When the reaction O-Fe(iPr-amd)* + H2S → O-Fe(SH)* + HiPr-amd (co-reactant's ligand exchange; following O-H* + Fe(iPr-amd)2 → O-Fe(iPr-amd)* + HiPr-amd; the grafted Fe is bonded to one O and one OH of the surface; iPr-amd = N,N'-diisopropylacetamidinato) on α-cristobalite SiO2(101) surface with a single-silanol density of 4.9 nm⁻² (1.63 nm² surface cell) is calculated with r²SCAN+rVV10, the new Fe-S bond length in the product is 2.23 angstrom.